| Formula | Space group | Case | Method | Result |
|---|---|---|---|---|
| tetragonal VWRu(100) | P4/nmm, no. 129 | 4.5-Å-thick slab | LDA+SOC | density of states within about 0.2 eV of the Fermi level 0.961 states/eV per atom; largest spin moment on one atom 0.514 μB; largest orbital moment on one atom, in size 0.013 μB |
| orthorhombic TiCo | Pnma, no. 62 | - | SOGGA | density of states within about 0.2 eV of the Fermi level 0.878 states/eV per atom |
| orthorhombic Pd<sub>5</sub>Sn | Cmmm, no. 65 | - | r²SCAN+SOC | density of states within about 0.2 eV of the Fermi level 0.565 states/eV per atom |
| Ta4Nb2C5 | C2/m | (110) surface, 4.5 Å film | HSE06 | density of states within about 0.2 eV of the Fermi level 0.445 states/eV per atom |
| orthorhombic TaNbNi(100) | Fddd, no. 70 | 7.5-Å-thick slab | r²SCAN+SOC | density of states within about 0.2 eV of the Fermi level 1.061 states/eV per atom |
| monoclinic Sc<sub>2</sub>Ni<sub>2</sub>Si(010) | C2/c, no. 15 | 7.5-Å-thick slab | r2SCAN | density of states within about 0.2 eV of the Fermi level 0.746 states/eV per atom |
| tetragonal PdAgZn<sub>2</sub> | P4/mmm, no. 123 | - | v2-sregTM | density of states within about 0.2 eV of the Fermi level 0.344 states/eV per atom; mean Fermi velocity 8.870 10⁵ m/s |
| hexagonal Mg<sub>2</sub>IrAl<sub>3</sub>(10-10) | P6<sub>3</sub>/mmc, no. 194 | 13.6-Å-thick slab | r²SCAN+D3(BJ)-ATM | density of states within about 0.2 eV of the Fermi level 0.383 states/eV per atom |
| trigonal Hf<sub>3</sub>NbAl<sub>2</sub>C<sub>2</sub>(11-20) | P3m1, no. 156 | 6.4-Å-thick slab | r2SCAN | density of states within about 0.2 eV of the Fermi level 0.534 states/eV per atom |
| orthorhombic GeSeTe | Pmm2, no. 25 | isolated sheet, 2 ML | HSE06+D3(BJ) | density of states within about 0.2 eV of the Fermi level 0.193 states/eV per atom |
| rhombohedral Ba<sub>2</sub>SrAg | R3m, no. 160 | - | r2SCAN | density of states within about 0.2 eV of the Fermi level 1.212 states/eV per atom; mean Fermi velocity 2.227 10⁵ m/s |
| tetragonal TiW<sub>8</sub>(100) | I4/mmm, no. 139 | 9.5-Å-thick slab | r2SCAN | density of states within about 0.2 eV of the Fermi level 0.658 states/eV per atom |